- Zn4SnSe5 (space group Imm2, no. 44), -0.5% biaxial strain in the (001) plane: PBEsol theoretical Eg^dir 1.036 eV
- BaMg5P4 (space group P-3m1): DD-PBE0 theoretical Eg^dir 2.241 eV